compound  space group  case  functional  result  measured
L12 Ni3Pt  Pm-3m  -  r2SCAN meta-GGA  theoretical density 12.96 g/cc; ΔE vs. competing phases -10 meV atom⁻¹; cohesive energy (E_coh) 5.00 eV per atom; density of states at the Fermi level 1.29 per eV per atom  -
Cd2Fe(CN)6  P-31m, #162  -  r2SCAN meta-GGA  magnetization M 0.0 Bohr magnetons per atom  -
Na2Ca3Cl8  Pmmm  -  r2SCAN+rVV10  enthalpy of formation -2.5 eV per atom  -
CuTe2I  C2221, #20  -  HSE06 hybrid DFT  calculated E_g^dir 1.82 eV  CuTe2I (P21/c): optical gap = 1.2 eV (single crystal, 298 K, spectral reflectance)
Sr2AlSbO6  Fm-3m  -  DD-r2SCANH with spin-orbit coupling  DD-r²SCANH direct–fundamental gap difference E_g,dir − E_g 0.00 eV  -
NiRh3As2  P-4m2, #115  -  DFT (PBE)  volume per atom 14 Å³ per atom  -
MgBe4CdAs4  R3m, #160  -  HSE06 hybrid DFT  enthalpy of formation -0.3 eV per atom  -
RbGaH2  Cmcm, #63  -  GW (G₀W₀@r2SCAN)  calculated band gap 2.1 eV  -
K5Th2F13  Amm2  -  r2SCAN meta-GGA  calculated band gap 6.3 eV  -
LuOCl (lutetium oxychloride)  R-3m, #166  -  G0W0 with spin-orbit coupling  calculated band gap 7.0 eV  -
Li3AlS3  Cmc21, #36  -  r2SCAN+rVV10  magnetization M 0.0 Bohr magnetons per atom  -
Ba7Mo2Tc4O21  R-3m, #166  -  r2SCAN+U  magnetization M 0.0 Bohr magnetons per atom  -
PbI2 (lead iodide)  Fm-3m, #225  -  r2SCAN+rVV10  enthalpy of formation -0.6 eV per atom  PbI2 (trigonal, P-3m1): formation enthalpy = -175.5 kJ/mol (298 K)
CeOs2Ir2B4  P42, #77  -  DFT (PBE)  theoretical density 13.55 g/cc; ΔE vs. competing phases 9 meV atom⁻¹; cohesive energy (E_coh) 7.25 eV per atom; density of states at the Fermi level 0.69 per eV per atom  -
Co2Si3  P-4c2, #116  -  DFT-LDA  theoretical density 5.80 g/cc; density of states at the Fermi level 0.77 per eV per atom  -
PrNiGe  I41md  -  DFT (PBE)  shear modulus 35 GPa; Young's modulus (Y) 93 GPa  -
LuY2CuS4  P4/mmm, #123  -  r2SCAN meta-GGA  volume per atom 20 Å³ per atom  -
RbSbO2  C2/c, #15  -  DFT (PBEsol)  theoretical density 4.79 g/cc  -
AlSiTe3  R-3, #148  -  r2SCAN with spin-orbit coupling  valence-band-edge spin splitting calculated with r²SCAN 0.000 meV; r2SCAN-calculated Rashba SOC parameter α of the VB edge 0.00 eV Å; r²SCAN spin-splitting energy ΔE at the CBM 0.000 meV; CBM Rashba splitting parameter calculated with r²SCAN 0.00 eV Å; valley splitting at the valence band maximum (r2SCAN) 0.000 meV  -
Rb2PdBr4 (rubidium tetrabromopalladate)  C2/m, #12  -  r2SCAN meta-GGA  theoretical density 3.85 g/cc; ΔE vs. competing phases 32 meV atom⁻¹; cohesive energy (E_coh) 2.89 eV per atom  -
RbFeO2 (rubidium ferrite)  Pna21, #33  -  r2SCAN+U+rVV10  theoretical density 4.27 g/cc; ΔE vs. competing phases -78 meV atom⁻¹  -
Li2Ba6Cd2S9  P3m1, #156  -  DFT (PBEsol)  magnetization M 0.0 Bohr magnetons per atom  -
Li3Au2As2  R-3m, #166  -  r2SCAN meta-GGA  enthalpy of formation -0.5 eV per atom  -
Cu4O5  C2/m  -  r2SCAN meta-GGA  magnetization M 0.0 Bohr magnetons per atom  -
Lu2CuO4  I4/mmm  -  r2SCAN meta-GGA  theoretical density 9.68 g/cc; ΔE vs. competing phases 74 meV atom⁻¹; cohesive energy (E_coh) 6.32 eV per atom  -
Na4PtO4  C2/m, #12  -  r2SCAN meta-GGA  magnetization M 0.0 Bohr magnetons per atom  -
CaPd2Sb  Fm-3m, #225  -  DFT (PBE)  theoretical density 7.93 g/cc; cohesive energy (E_coh) 3.70 eV per atom; density of states at the Fermi level 0.46 per eV per atom  -
RbTlMg2F6  Fm-3m  -  r2SCAN0  volume per atom 13 Å³ per atom  -
Tl3VF6  R-3m, #166  -  r2SCAN+U  enthalpy of formation -2.5 eV per atom  -
Tl2PbSiTe4  I-42m, #121  -  r2SCAN+rVV10  theoretical density 7.24 g/cc; ΔE vs. competing phases 23 meV atom⁻¹; cohesive energy (E_coh) 3.13 eV per atom  -
VF4 (vanadium tetrafluoride)  P21/c, #14  -  r2SCAN+rVV10  magnetization M 0.0 Bohr magnetons per atom  -
Fe3Os3Ga2  P-4m2, #115  double counting: fixed, kelvin: 600  PBEsol+DMFT at 600 K with a fixed double counting, paramagnetic  charge gap of the paramagnetic DMFT solution 0.0 eV; largest persistent on-site moment along one axis in the paramagnetic DMFT solution 2.4 μ_B; largest instantaneous local magnetic moment along one axis from DMFT 2.67 μ_B  -